Calculated properties

At the optB86b-vdW level, a neutral Se-on-Sn antisite in ZrSnS3Se [P3m1] (24-atom cell) shows a computed largest energy gap near the Fermi level of 0.778 eV and a computed HOMO-LUMO energy gap ΔEHL of 0.778 eV.
At the PET-OMat-S (machine-learned potential) level, YSc2N3 [P-3m1] shows a lowest ω_opt(Γ) (< 0 if imaginary) of 144.0 1/cm.
According to revPBE+D3(BJ), an ultrathin sheet of rhombohedral SnZnSe2 [R3m, no. 160] (N = 3 layers) has a computed bandgap of 0.00 eV.
At the RPBE level, Mg2AlIn3S8 [R-3m] shows an E_mix (ref. MgIn2S4 and MgAl2S4, both Fd-3m) of 14.99 meV per atom.
At the DFT-PBEsol level, Ti2CoAl3 [Pmm2] shows a density of states within about 0.4 eV of the Fermi energy of 0.799 states/eV per atom, a degree of spin polarisation around EF of 0.01 % and a highest spin moment of any atom of 0.447 Bohr magnetons.
According to DFT-PBE, the (010) orthorhombic YSc4N5 surface [Immm, no. 71] (6.9-Å-thick slab) has an IP of 3.39 eV.
At the DFT-PBE level, the (11-20) surface of BaTiNi2Sb2 [R3m] (6.4 Å film) (remark: doubtful: it includes the strain energy of another functional's geometry) shows a surface energy of 0.87 J/m2.
At the HSEsol level, the (010) monoclinic GeSiN2O surface [Cm, no. 8] (6.0-Å-thick slab) shows an IP of 7.56 eV.